{"compound": "bare Mo(110) surface", "system": "reaction BuNH2 → C4H10N* + H* (by C-H scission; BuNH2 = butylamine), 1.12 nm² cell", "method": "optB88-vdW//r²SCAN+rVV10", "remark": "r2SCAN+rVV10 missed its lab check on barriers", "activation barrier (from the adsorbed state) [eV]": 0.70, "transition-state energy (relative to the separated reactants) [eV]": -0.86}